| Compound | Space group | Method | ΔHf [eV atom⁻¹] |
|---|---|---|---|
| MgCd2O3 | P-3m1, No. 164 | HSE | -1.57 |
| AuSb4Te7 | P-3m1 | HSE06+D3 | -0.09 |
| NdBrF2 | R-3m | r²SCAN+rVV10 | -3.76 |
| Ca2CuSb2O8 | C2/m | r²SCAN+U | -2.13 |
| PbMn4O8 | C2/m, No. 12 | r²SCAN+U | -1.81 |
| Mg2NiTa2O8 | C2/c, No. 15 | r²SCAN | -2.80 |
| Ba2MgGe2O7 | P-421m, No. 113 | r²SCAN+U | -2.69 |
| Sr2HfO4 | P42/ncm, No. 138 | r²SCAN0 | -3.47 |